compound & symmetry & system & theory & remark & surface energy γ [J/m²] \\
\hline
TaAs$_2$ (001) & #12 & 6.7 Å thick film & DFT-PBEsol & - & 2.07 \\
γ-TiCu (100) & #129 & 6.2 Å thick film & DFT-PBE & doubtful: it includes the strain energy of another functional's geometry & 1.99 \\
rutile GeO2 & P42/mnm & (100) surface, 11.2 Å film & DFT (LDA) & - & 1.37 \\
TiVO$_4$ (100) & #31 & 3.7 Å thick film & MACE-MPA-0 (machine-learned potential) & - & 0.37 \\
AuSn$_2$ (111) & #225 & 7.7 Å thick film & DFT (LDA) & - & 0.51 \\
Ga$_2$PSb (11$\bar{2}$0) & #156 & 6.1 Å thick film & DFT-PBEsol & - & 0.53 \\
CoWP (100) & #62 & 5.8 Å thick film & PET-OMAD-S (machine-learned potential) & - & 3.03 \\
InAlN$_2$ (11$\bar{2}$0) & #156 & 5.0 Å thick film & PBE+D4 & doubtful: it includes the strain energy of another functional's geometry & 1.82 \\
HfCoNiSi$_2$ (100) & #119 & 7.5 Å thick film & DFT-PBE & - & 2.30 \\
Sc$_2$InN$_3$ (10$\bar{1}$0) & #164 & 11.1 Å thick film & SCAN & doubtful: it includes the strain energy of another functional's geometry & 3.05 \\
CoNi$_2$Si$_6$ (11$\bar{2}$0) & #164 & 7.6 Å thick film & DFT-PBE & - & 1.34 \\
ThRhAl (10$\bar{1}$0) & #189 & 12.3 Å thick film & r2SCAN+SOC & doubtful: it includes the strain energy of another functional's geometry & 1.58 \\